formula; symmetry; case; theory; remark; result; measured
LaLuO₅Ti; P2₁/c, no. 14; -; HSE; -; calculated band-gap energy 5.44 eV; -
CaMo₂S₄W; P1̄, no. 2; -; r2SCAN+rVV10; -; magnetization M 0.00 μB per atom; -
Y3Pd3Ga8; Immm; (001) surface; RPBE; on (001), nearest to Ga; final-state energy EFS for H₂ dissociation (adjacent fragments, RPBE) -0.22 eV; -
tristrontium silicate; I4/mcm, no. 140; -; r²SCAN; -; magnetization M 0.00 μB per atom; -
Ba2Pd6Si; R-3m; (0001) surface; r²SCAN; -; surface formation energy 0.95 J m-2; -
inverse spinel magnesium aluminate; P4₁22, no. 91; -; r2SCAN+U; -; ρ 3.64 g/cm^3; MgAl2O4 (spinel, Fd-3m): density 3.55 g/cm³ (given as specific gravity)
N₁₄Re₇Zr₂; C222₁, no. 20; -; r²SCAN; -; heat of formation -0.49 eV per atom; -
NaNi2Al2SbSi2O12; P-1; -; r2SCAN+U; -; calculated Eg^dir 3.74 eV; -
GaMo₃Si₅; Fmm2, no. 42; -; r²SCAN; -; heat of formation -0.38 eV per atom; -
AsBe₂Br; I4̄2d, no. 122; -; r2SCAN+rVV10; -; magnetization M 0.00 μB per atom; -
Ba2CoSbO6; Amm2; -; r2SCAN+U; -; K0 125 GPa; -
AuTi6O12Cl; C2/c; -; HSE; -; heat of formation -2.86 eV per atom; -
BrPdSe; P4₂/mmc, no. 131; -; r²SCAN; -; "ρ 6.00 g/cm^3; formation energy ΔEcp relative to the most competing phases -22 meV atom⁻¹; E_coh 3.07 eV per atom; DOS at the Fermi level 0.25 per eV per atom"; -
BiC₃Hf₄Tl; P2₁/m, no. 11; -; GGA-PBEsol; -; "ρ 12.91 g/cm^3; formation energy ΔEcp relative to the most competing phases 45 meV atom⁻¹; DOS at the Fermi level 0.33 per eV per atom"; -
BiSb7Te12; C2/m; -; r2SCAN+rVV10; -; K0 31 GPa; -
AlLi₄Mg₂Mn₂O₁₂Sc₃; C2, no. 5; neutral O vacancy defect, oxygen-rich environment; r2SCAN+U; -; E_f 6.89 eV; -
Ba₄Nb₂O₁₇Rb₄TiW; P1, no. 1; -; HSE; -; "calculated Eg^dir 4.85 eV; calculated Eg (with SOC) 4.82 eV"; -
Cu₈Sn; I4/mmm, no. 139; -; r²SCAN; -; "G-modulus 43 GPa; Young's modulus of elasticity 117 GPa"; -
As₂Ir₄Si₃Te₃; C2, no. 5; -; r2SCAN+rVV10; -; K0 154 GPa; -
(0001)-oriented GaPbPt₄Y₂ surface; P3̄m1, no. 164; alternate slab termination; GGA-PBEsol; -; surface formation energy 1.29 J m-2; -
Hf₁₅N₃₂Sc₁₆W; R3̄m, no. 166; -; r²SCAN; -; "G-modulus 183 GPa; Young's modulus of elasticity 441 GPa"; -
GeLi₂S₄Tl₂; C222, no. 21; -; r²SCAN; -; calculated Eg^dir 2.64 eV; -
GaNaOS; Cmc2₁, no. 36; -; r2SCAN+rVV10; -; heat of formation -1.65 eV per atom; -
TlAgMgCdSe4; P-42c; (102) surface; r²SCAN; -; surface formation energy 0.38 J m-2; -